First-principles data

Compound; Case; Functional; Remark; Result
the reaction CH3CH(CH3)OH* → CH3CH(CH3)O* + H* on Mo(110) precovered with 1.7 C6H6 per nm²; 1.75 nm² cell; harmonic transition-state theory on optB88-vdW//rev-vdW-DF2; "the same calculation in rev-vdW-DF2 missed its lab check on clean surfaces' barriers; any barrier to entering the layer is left out; may be too fast, as any rise to the separated fragments isn't counted"; log10 of the reactive sticking coefficient at 300 °C, neglecting site blocking by the layer 0.0
elementary step AlH(CH3)2* → Al(CH3)2* + H* on IrAl(110) (Al/Ir termination, Cl precoverage 7.8 nm⁻²); lateral cell area: 1.02 nm²; harmonic transition-state theory on RPBE//rev-vdW-DF2; "the saddle has no imaginary mode on a rigid slab; the layer rearranges into a higher form than its reference, and a lower one may exist; any barrier to entering the layer is left out; the saddle is mainly another motion than the bond's breaking"; log10 of the reactive sticking coefficient at 300 °C, neglecting site blocking by the layer -3.0
reaction Ir(MeCp)(cod)* → Ir(cyclo[C(CH2)CHCHCHCH])(cod)* + H* on Ir(111) precovered with 7.4 O per nm²; 1.61 nm² cell, cod: 1,5-cyclooctadiene; harmonic transition-state theory on RPBE//rev-vdW-DF2; "any barrier to entering the layer is left out; may be too fast, as any rise to the separated fragments isn't counted"; log10 of the reactive sticking coefficient at 300 °C, neglecting site blocking by the layer -21.4
the reaction SiH4* → SiH3* + H* on Si-terminated tetragonal MoSi2(112) precovered with 9.7 CO per nm²; 1.24 nm² cell; harmonic transition-state theory on rev-vdW-DF2; "this method missed its lab check on clean surfaces' barriers; the layer has a lower arrangement that the search missed; the surface itself rearranges; may include a further rebuilding of the surface"; log10 of the reactive sticking coefficient at 300 °C, neglecting site blocking by the layer -26.5
the reaction SiH(CH3)3* → Si(CH3)3* + H* on Ru(0001) precovered with 1.3 hfac per nm²; 1.59 nm² cell, hfac: hexafluoroacetylacetonate; harmonic transition-state theory on optB88-vdW//rev-vdW-DF2; "the same calculation in rev-vdW-DF2 missed its lab check on clean surfaces' barriers; any barrier to entering the layer is left out; no saddle was found on the path; may be too fast, as any rise to the separated fragments isn't counted"; log10 of the reactive sticking coefficient at 300 °C, neglecting site blocking by the layer 0.0
reaction Rh(CH2CHCHCH2)(Cp)* → Rh(CH2CHCHCH)(Cp)* + H* on Rh(111) precovered with 10.2 O per nm²; lateral cell area: 1.57 nm²; harmonic transition-state theory on RPBE//rev-vdW-DF2; "any barrier to entering the layer is left out; may be too fast, as any rise to the separated fragments isn't counted"; log10 of the reactive sticking coefficient at 300 °C, neglecting site blocking by the layer -18.2
the reaction AlH(CH3)2* → AlH(CH3)* + CH3* on Al/Sc-terminated Al3Sc(111) precovered with 10.3 Sc per nm²; 1.16 nm² cell; harmonic transition-state theory on rev-vdW-DF2; "this method missed its lab check on clean surfaces' barriers; the program warned about an electronic state; further bonds break past the saddle"; base-10 logarithm of the reactive sticking coefficient at 300 °C 0.0
reaction NiCp(NO)* → Ni(NO)* + (Cp)* on Ni-terminated δ-Ni2Si(100) (axes b < a < c) precovered with 2.9 N(CH3)2 per nm²; lateral cell area: 1.05 nm²; harmonic transition-state theory on r2SCAN+rVV10//rev-vdW-DF2; "the same calculation in rev-vdW-DF2 missed its lab check on clean surfaces' barriers; the barrier may be too high, as the path starts above the reactants' lowest state; the layer rearranges into a higher form than its reference, and a lower one may exist; a lower path, on which other bonds change too, may exist; may be too fast, as any rise to the separated fragments isn't counted"; log10 of the reactive sticking coefficient at 300 °C, neglecting site blocking by the layer 0.0
reaction Ru(chd)(CO)3* → Ru(cyclo[CH2CHCHCHCHCH])(CO)3* + H* on Al-terminated RuAl(100) precovered with 22.3 Ru per nm²; 1.61 nm² cell, chd: 1,3-cyclohexadiene; harmonic transition-state theory on RPBE//rev-vdW-DF2; "the program warned about an electronic state; the layer rearranges into a higher form than its reference, and a lower one may exist; the search may have missed a lower arrangement of the layer; may be too fast, as any rise to the separated fragments isn't counted; further bonds break past the saddle"; base-10 logarithm of the reactive sticking coefficient at 300 °C 0.0
bond scission of adsorbed Al(C2H5)2I that gives Al(C2H5)I* and C2H5* on the Al-terminated (110) surface of Al3Ta; -; harmonic transition-state theory on RPBE//rev-vdW-DF2; no saddle was found on the path; base-10 logarithm of the reactive sticking coefficient at 300 °C -1.0
reaction SiH3Cl* → SiH2Cl* + H* on Si-terminated IrSi(011) (axes b < a < c) precovered with 4.4 PF3 per nm²; lateral cell area: 1.57 nm²; harmonic transition-state theory on rev-vdW-DF2; "this method missed its lab check on clean surfaces' barriers; any barrier to entering the layer is left out"; log10 of the reactive sticking coefficient at 300 °C, neglecting site blocking by the layer -3.7
AlH(CH3)2* → AlH(CH3)* + CH3* on Al/Ni-terminated NiAl(110) with 22.4 Ni/nm² preadsorbed; lateral cell area: 0.94 nm²; harmonic transition-state theory on r2SCAN+rVV10//rev-vdW-DF2; "the same calculation in rev-vdW-DF2 missed its lab check on clean surfaces' barriers; the surface itself rearranges; may include the slab's own magnetism"; base-10 logarithm of the reactive sticking coefficient at 300 °C 0.0
the reaction TiCl4* → TiCl3* + Cl* on Si-terminated C54-TiSi2(111) precovered with 5.9 I per nm²; 1.36 nm² cell; harmonic transition-state theory on optB88-vdW//rev-vdW-DF2; "the same calculation in rev-vdW-DF2 missed its lab check on clean surfaces' barriers; the layer has a lower arrangement that the search missed; any barrier to entering the layer is left out; only an estimate, as no saddle converged; may be too fast, as any rise to the separated fragments isn't counted"; log10 of the reactive sticking coefficient at 300 °C, neglecting site blocking by the layer -3.8
reaction Co(iPr-dad)2* → Co(CH3CH(CH3)NCHCNCH(CH3)CH3)(iPr-dad)* + H* on Si-terminated CoSi2(111) precovered with 6.1 H per nm²; 1.49 nm² cell, iPr-dad: 1,4-diisopropyl-1,4-diazabutadiene; harmonic transition-state theory on r2SCAN+rVV10//rev-vdW-DF2; "the same calculation in rev-vdW-DF2 missed its lab check on clean surfaces' barriers; any barrier to entering the layer is left out; may be too fast, as any rise to the separated fragments isn't counted"; log10 of the reactive sticking coefficient at 300 °C, neglecting site blocking by the layer -7.2
SiH4* → SiH3* + H* step on a CoSi(100) slab with Co/Si termination and 2.6 acac per nm² already adsorbed; 1.56 nm² cell, acac: acetylacetonate; harmonic transition-state theory on r2SCAN+rVV10//rev-vdW-DF2; "the same calculation in rev-vdW-DF2 missed its lab check on clean surfaces' barriers; the barrier may be too high, as the path starts above the reactants' lowest state; any barrier to entering the layer is left out; the slab's lower magnetic state isn't used"; log10 of the reactive sticking coefficient at 300 °C, neglecting site blocking by the layer 0.0
reaction Al(iPr-amd)(CH3)2* → Al(iPr-amd)(CH3)* + CH3* on Al-terminated θ-CuAl2(001); iPr-amd: N,N'-diisopropylacetamidinate; harmonic transition-state theory on r2SCAN+rVV10//rev-vdW-DF2; "the same calculation in rev-vdW-DF2 missed its lab check on barriers; the barrier may be too low, as DFT didn't follow the whole path"; base-10 logarithm of the reactive sticking coefficient at 300 °C -1.9
H loss from AlH(CH3)2* to give Al(CH3)2* and H* on the Al-terminated (110) facet of Al3Ti already carrying 8.6 Br adatoms per nm²; lateral cell area: 1.4 nm²; harmonic transition-state theory on optB88-vdW//rev-vdW-DF2; "the same calculation in rev-vdW-DF2 missed its lab check on clean surfaces' barriers; the layer has a lower arrangement that the search missed; the surface itself rearranges; counts from the reactant's rearranged layer; may include a further rebuilding of the surface; a lower path, on which other bonds change too, may exist; any barrier to entering the layer is left out"; log10 of the reactive sticking coefficient at 300 °C, neglecting site blocking by the layer -0.5
reaction SiH2Cl2* → SiH2Cl* + Cl* on Si-terminated PtSi(011) (axes b < a < c) precovered with 15.8 Si per nm²; lateral cell area: 1.58 nm²; harmonic transition-state theory on RPBE//rev-vdW-DF2; the search may have missed a lower arrangement of the layer; base-10 logarithm of the reactive sticking coefficient at 300 °C -12.2
Cl loss from SiCl4* to give SiCl3* and Cl* on the Si-terminated (10-12) facet of TaSi2 already carrying 15.7 F adatoms per nm²; lateral cell area: 1.53 nm²; harmonic transition-state theory on r2SCAN+rVV10//rev-vdW-DF2; "the same calculation in rev-vdW-DF2 missed its lab check on clean surfaces' barriers; the layer has a lower arrangement that the search missed; the barrier may be far too high, as the path may not begin at the reactant's lowest pose; the surface itself rearranges; counts from the reactant's rearranged layer; the top may be too high, as its layer is in a higher form than the reactant's; the search may have missed a lower arrangement of the layer; may include a further rebuilding of the surface; may be too fast, as any rise to the separated fragments isn't counted"; log10 of the reactive sticking coefficient at 300 °C, neglecting site blocking by the layer -19.7
reaction SiH2I2* → SiH2I* + I* on Si-terminated NbSi2(10-12) precovered with 7.8 CH3O per nm²; lateral cell area: 1.53 nm²; harmonic transition-state theory on optB88-vdW//rev-vdW-DF2; "the same calculation in rev-vdW-DF2 missed its lab check on clean surfaces' barriers; the saddle has no imaginary mode on a rigid slab; the surface itself rearranges; the layer rearranges into a higher form than its reference, and a lower one may exist; any barrier to entering the layer is left out"; log10 of the reactive sticking coefficient at 300 °C, neglecting site blocking by the layer -26.9
splitting of W(C6H6)2* into W(C6H6)* and C6H6* on the tetragonal WSi2(112) surface with silicon as the outermost layer; -; harmonic transition-state theory on optB88-vdW//rev-vdW-DF2; "the same calculation in rev-vdW-DF2 missed its lab check on barriers; the path may rise further; the barrier may be far too high, as the path may not begin at the reactant's lowest pose; only an estimate, as no saddle converged"; base-10 logarithm of the reactive sticking coefficient at 300 °C -10.2